DFT results

Task: estimate the r2SCAN+rVV10 result for HNEt2 adsorbed on bare Si(100), with buckled dimers (p(2×2)) (non-dissociative adsorption, θ = 0.85 nm⁻²).
Answer: minimum N-Si distance between adsorbate N and surface Si 1.93 angstrom, maximum change in C–N bond length upon adsorption 0.055 angstrom, maximum change in C–H bond length upon adsorption -0.015 angstrom and maximum change in N–H bond length upon adsorption 0.010 angstrom

Q: What does rev-vdW-DF2 give for adsorbed N(CH₃)₂ on the Si termination of C49-TiSi₂(021) (indexed with a < c < b)?
A: The nearest surface Si distance from adsorbate N is 1.85 angstrom, the nearest surface Ti distance from adsorbate N is 2.32 angstrom, the length of the longest C-H bond within the adsorbed species is 1.10 angstrom and the d_C–N of the adsorbed species is 1.48 angstrom.

Q: What does rev-vdW-DF2 give for SiIN(CH₃)₂ surface species on an MoSi₂(112) slab (tetragonal, Si-terminated) (remark: some starts fell apart, so it may be short-lived)?
A: The nearest surface Si distance from adsorbate N is 1.98 angstrom, the shortest bond between an Si atom of the adsorbate and an Si atom of the surface is 2.30 angstrom, the nearest surface Mo distance from adsorbate Si is 2.45 angstrom, the length of the longest C-N bond within the adsorbed species is 1.49 angstrom, the d_N–Si of the adsorbed species is 1.88 angstrom and the d_Si–I of the adsorbed species is 2.51 angstrom.

Q: What does rev-vdW-DF2 give for SiFN(CH₃)₂ on the Si-terminated (111) surface of CoSi₂?
A: The nearest surface Si distance from adsorbate N is 2.05 angstrom, the nearest surface Co distance from adsorbate Si is 2.17 angstrom, the shortest bond between an Si atom of the adsorbate and an Si atom of the surface is 2.36 angstrom, the length of the longest C-N bond within the adsorbed species is 1.49 angstrom, the d_N–Si of the adsorbed species is 1.86 angstrom and the d_Si–F of the adsorbed species is 1.62 angstrom.

Q: What does rev-vdW-DF2 give for SiH₃N(CH₃)₂ on the silicon-terminated IrSi(011) surface, Miller index referred to axes b < a < c (remark: a pose with a barely broken bond is lower; some starts fell apart, so it may be short-lived)?
A: The nearest surface Si distance from adsorbate N is 1.99 angstrom, the d_C–N of the adsorbed species is 1.50 angstrom, the d_N–Si of the adsorbed species is 1.84 angstrom and the length of the longest Si-H bond within the adsorbed species is 1.50 angstrom.

Task: estimate the rev-vdW-DF2 result for NH₂* on Co/Si-terminated CoSi(100).
Answer: nearest surface Si distance from adsorbate N 1.82 angstrom, nearest surface Co distance from adsorbate N 2.06 angstrom and d_N–H of the adsorbed species 1.02 angstrom

Q: What does r2SCAN+rVV10 give for HNMe2 adsorbed on amorphous Si3N4 with 4.3 NH2 and 4.3 NH per nm² (non-dissociative adsorption, θ = 0.86 nm⁻²) (remark: one small patch, and a learned potential made the glass; the surface is metastable, as it has a lower form)?
A: The minimum N-Si distance between adsorbate N and surface Si is 2.12 angstrom, the shortest H-bond length, N-H···N, measured from the adsorbate's H to the acceptor N is 1.99 angstrom, the maximum change in C–N bond length upon adsorption is 0.017 angstrom and the maximum change in N–H bond length upon adsorption is 0.015 angstrom.

Q: What does rev-vdW-DF2 give for N* on Si-terminated NbSi₂(101̄2) (* = surface-bound atom) (remark: the surface itself rearranges)?
A: The nearest surface Si distance from adsorbate N is 1.75 angstrom and the nearest surface Nb distance from adsorbate N is 1.99 angstrom.

Q: What does rev-vdW-DF2 give for CH₃CH(CH₃)N* on Ni/Si-terminated NiSi(111)?
A: The nearest surface Si distance from adsorbate N is 1.77 angstrom, the maximum C-C bond length within the adsorbate is 1.53 angstrom and the d_C–N of the adsorbed species is 1.48 angstrom.

Q: What does rev-vdW-DF2 give for SiIN(C(CH₃)(NCH(CH₃)₂))(CH(CH₃)₂) adsorbed on the Si-terminated NiSi₂(111) surface?
A: The nearest surface Si distance from adsorbate N is 1.94 angstrom, the nearest surface Ni distance from adsorbate Si is 2.25 angstrom, the shortest bond between an Si atom of the adsorbate and an Si atom of the surface is 2.28 angstrom, the maximum C-C bond length within the adsorbate is 1.53 angstrom, the length of the longest C-N bond within the adsorbed species is 1.50 angstrom and the d_N–Si of the adsorbed species is 1.82 angstrom.

Q: What does r2SCAN+rVV10 give for adsorbed N₂O on the clean p(2×2)-reconstructed Si₀.₅Ge₀.₅(100) surface with buckled dimers (non-dissociative adsorption, θ = 0.82 nm⁻²) (remark: one random arrangement of the alloy; at best metastable, as a reacted form is lower in r2SCAN+rVV10)?
A: The minimum N-Si distance between adsorbate N and surface Si is 1.93 angstrom, the maximum change in N–O bond length upon adsorption is -0.011 angstrom and the maximum adsorption-induced N–N bond length change is 0.006 angstrom.

Q: What does rev-vdW-DF2 give for HN(CH3)2 adsorbed on Si-terminated MnP-type RhSi(011) (axes b < a < c)?
A: The nearest surface Si distance from adsorbate N is 1.98 angstrom and the d_C–N of the adsorbed species is 1.49 angstrom.

Task: estimate the rev-vdW-DF2 result for CH₃N on the Si-terminated (101̄2) surface of TaSi₂.
Answer: nearest surface Si distance from adsorbate N 1.82 angstrom, nearest surface Ta distance from adsorbate N 2.17 angstrom, d_C–H of the adsorbed species 1.10 angstrom and d_C–N of the adsorbed species 1.49 angstrom

Task: estimate the rev-vdW-DF2 result for atomic N adsorbed on Mo(110) precovered with 16.9 Si per nm² (1.12 nm² cell).
Answer: nearest surface Si distance from adsorbate N 1.75 angstrom